First-principles data

VRe$_{5}$N$_{3}$ (vanadium rhenium nitride) [#186] was studied in DFT-HSE06, where its theoretical band-gap energy equals 0.0 eV.

Within DFT-HSE06, Mg8Si7PoF48 [R-3] is found to have a theoretical band-gap energy of 7.6 eV.

Within r2SCAN+rVV10, YNiSi$_{2}$ (yttrium nickel silicide) [#63] is found to have a theoretical band-gap energy of 0.0 eV.

SiAs4Te7 [P-3m1] was studied in DFT-HSE06, where its theoretical band-gap energy equals 0.4 eV.

Within DFT-r2SCAN, TiWFe$_{4}$Al$_{2}$ intermetallic [#123] is found to have a theoretical band-gap energy of 0.1 eV.

Within DFT-HSE06, Y$_{3}$AsSe$_{3}$ [#221] is found to have a theoretical band-gap energy of 0.7 eV.

Within DD-RSH-CAM with spin-orbit coupling, ordered AgAlTe$_{1.5}$Se$_{0.5}$ [#5] is found to have a theoretical band-gap energy of 2.3 eV.

IrO2H [R-3m] was studied in DFT-HSE06, where its theoretical band-gap energy equals 3.2 eV.